Computed values

Within rVV10, Ga2SeS [Pm] is found to have a mean electron mass of 0.12 m_e.
Within r2SCAN+SOC, the (10-10) surface of WB4 [P63/mmc] (7.6 Å film) is found to have a work function of 5.3 eV.
Within DFT (LDA), a 2D form of silicon(IV) selenide [P-4m2] (3-layer-thick film) is found to have a calculated band gap of 0.9 eV. Experiment gives bulk SiSe2 (phase not stated) a band gap of 2.4 eV.
Ti6VRh5 [C2/m] was studied in r2SCAN+rVV10, where its density of states within about 0.4 eV of the Fermi level equals 0.836 states/eV per atom.
The Sn_Al defect (next to 6 Rh and 2 Ru) in RuRh5Al6 [Immm] (1-in-12 replacement) was studied in r2SCAN+SOC (remark: doubtful), where its density of states within about 0.4 eV of the Fermi level equals 0.258 states/eV per atom.
Within DFT (LDA), a 2D form of ZrVS2Se2 [P2/m] (2-layer-thick film) is found to have a calculated band gap of 0.0 eV.
Within DFT-PBEsol, the (110) surface of Ba2Se3 [I41md] (10.7 Å film) is found to have a calculated smallest direct gap of 0.991 eV.
Zn substituting for Ga (site 1 of 2) in Ga3AlSb4 [P-4m2] (1 in 12) was studied in DFT (r2SCAN), where its calculated widest gap near the Fermi level equals 0.638 eV and its calculated gap between filled and empty levels equals 0.000 eV.
Sn3PtS8 [R-3m] was studied in MACE-MPA-0+D3(BJ) (machine-learned potential), where its lowest optical phonon at the zone centre (negative if imaginary) equals 60.71 cm⁻¹.
Within DFT (LDA), Y2RuIr3Si4 [C222] is found to have a density of states within about 0.4 eV of the Fermi level of 0.495 states/eV per atom.
A 2D form of palladium(II) selenite [C2/m] (3-layer-thick film) was studied in optB88-vdW, where its mean electron mass equals 1.10 m_e.
Within DFT (r2SCAN), the Zr_Hf defect in Hf4AlP [I422] (1-in-16 replacement) is found to have a lattice constant a of 6.592 Å, a lattice constant c of 5.194 Å, a mean distance from the doped site to its 15 nearest neighbours of 3.187 Å and a change in volume per atom of 0.300 %.